The (010) surface of Ga4AlAs5 (space group Cm) (4.0 Å film) was studied in LDA, where its ionization potential equals 5.42 eV.
A sheet of ZrWMoS6 (space group Cm) (1 layer) was studied in rMS-RPBEl, where its ionization potential equals 6.06 eV.
Within PBEsol, the (0 1 0) facet of SnGe₄Te₅ (space group Cm) (6.3 Å thick) is found to have an ionization potential of 4.68 eV.
Within HSE06, the (1 0 0) facet of Ba₂SrFeO₆ (space group I4/m) (5.9 Å thick) is found to have an ionization potential of 4.67 eV.
The (0 1 0) facet of K₂HSBr (space group P2₁/m) (9.6 Å thick) was studied in r2SCAN+D4, where its ionization potential equals 5.04 eV.
Within rVV10, a sheet of MnNi2S6 (space group C2/m) (1 layer) is found to have an ionization potential of 5.87 eV.
Within r2SCAN, the (1 0 0) facet of Mg₂Zn₃Te₅ (space group I4̄m2) (8.8 Å thick) is found to have an ionization potential of 5.70 eV.
The (001) surface of MgS2 (space group Pa-3) (15.2 Å film) was studied in PBEsol, where its ionization potential equals 5.58 eV.
Within HISS, a sheet of cadmium diiodide (CdI₂) (space group R3̄m) (3-layer-thick film) is found to have an ionization potential of 7.33 eV.
Within PBEsol, the (101̄1) facet of calcium titanium trioxide (CaTiO₃) (space group R3̄) (13.1 Å thick) is found to have an ionization potential of 5.13 eV.
Within r2SCAN, the (11-20) surface of RhAl3S6 (space group R-3) (6.0 Å film) is found to have an ionization potential of 6.13 eV.
Within vdW-DF2, the (0 1 0) facet of Sn₂GeSi (space group P2₁/m) (6.4 Å film with H-terminated surfaces) is found to have an ionization potential of 5.06 eV.